1. Al3CuP2Se2 [P-4m2, no. 115]: HSE energy of formation -0.77 eV per atom
2. Be3Te4Zn [I-42m, no. 121]: DD-RSH-CAM with spin-orbit coupling calculated excess of the least direct gap over the band gap by DD-RSH-CAM 0.00 eV
3. W5Si6 [I4/mmm]: r²SCAN shear modulus 185 GPa, Young's modulus 445 GPa
4. FeCo5Al4 [P4/mmm], (103) surface: r²SCAN surface energy 2.61 J/m²